Computed values

compound, symmetry, method, Debye temperature Θ_D from the average sound velocity [K]
Rb2TiF4Cl2, C2/m, HSE06 hybrid DFT, 180.9
CdBe4S4Se, I-4m2, GGA-PBEsol, 467.8
BGaAl3As5, Imm2, GFN1-xTB (tight binding), 323.8
RbYTe2, P-3m1, GGA-PBEsol, 184.7